Simulation summary

| Formula | Space group | Method | Remark | ΔHf [eV per atom] | experiment |
|---|---|---|---|---|---|
| PbAl₂SnO₆ | Amm2 | LAK | doubtful: it includes the strain energy of another functional's geometry | -2.3 | - |
| CsBiIn2Br6 | R3 | r2SCAN meta-GGA | - | -1.1 | - |
| TaC | P-62m | PET-OMat-S (machine-learned potential) | - | -0.2 | TaC (Fm-3m): formation enthalpy -146.5 kJ/mol, or -0.7592 eV/atom (298 K) |
| Zr₃InB₄ | Pmmm | HSE06 hybrid DFT | - | -0.8 | - |
| Sc₂Co₃Ir₃B₄ | Cmmm | LAK | doubtful: it includes the strain energy of another functional's geometry | -0.5 | - |
| BaAs | P6̄m2 | r2SCAN meta-GGA | - | -1.3 | - |
| BaMgAu₂Ga₂ | P3̄m1 | r2SCAN meta-GGA | - | -0.6 | - |
| BiSbTe₂Br₂ | Pm | vdW-DF3-opt2 | - | -0.5 | - |
| CsHTe | P2₁/m | r²SCAN+D3(BJ)-ATM | - | -0.7 | - |
| CuCoZnGa | F4̄3m | DFT (PBEsol) | - | -0.1 | - |
| SrFePtP₂ | I4̄m2 | MACE-MPA-0 (machine-learned potential) | - | -0.8 | - |
| Ga₃AlP₂As₂ | Pmm2 | HSE06 hybrid DFT | doubtful: it includes the strain energy of another functional's geometry | -0.5 | - |